Within DFT-PBEsol, the (100) face of ordered W<sub>0.5</sub>Mo<sub>0.5</sub>Si<sub>2</sub> (Cmmm, orthorhombic) (t<sub>film</sub> = 9.1 Å) is found to have a density of states within about 0.2 eV of the Fermi level of 0.483 states/eV per atom. The (110) surface of TiFe (Pm-3m) (12.4 Å film) was studied in DFT-r2SCAN, where its density of states within about 0.2 eV of the Fermi level equals 0.577 states/eV per atom. Within BLYP, the (11-20) face of Pd1 Se1 Te1 (P3m1, trigonal) (t<sub>film</sub> = 9.8 Å) is found to have a density of states within about 0.2 eV of the Fermi level of 0.285 states/eV per atom. A (001)-oriented film of Au2 Nb3 (≈8 Å thick, Au → Zn substitution at the outermost Au sites) was studied in DFT-PBEsol, where its density of states within about 0.2 eV of the Fermi level equals 1.004 states/eV per atom. Within DFT-PBE, the (010) face of Co1 Fe5 (Cmmm, orthorhombic) (t<sub>film</sub> = 6.0 Å) is found to have a density of states within about 0.2 eV of the Fermi level of 0.987 states/eV per atom, a spin polarisation near the Fermi level of -50.60 % and a largest spin moment on one atom of 2.724 μB. The (10-10) face of Co1 Rh1 (R-3m, rhombohedral) (t<sub>film</sub> = 3.8 Å) was studied in DFT-PBE, where its density of states within about 0.2 eV of the Fermi level equals 1.615 states/eV per atom, its spin polarisation near the Fermi level equals -45.16 % and its largest spin moment on one atom equals 2.039 μB. Within DFT-PBE, Ge2 Ni1 Pt1 (P2<sub>1</sub>/m, monoclinic) is found to have a density of states within about 0.2 eV of the Fermi level of 0.352 states/eV per atom. A (001)-oriented film of zirconium monocarbide (≈12 Å thick, Zr → Ta substitution at the outermost Zr sites) was studied in DFT-PBE, where its density of states within about 0.2 eV of the Fermi level equals 0.163 states/eV per atom.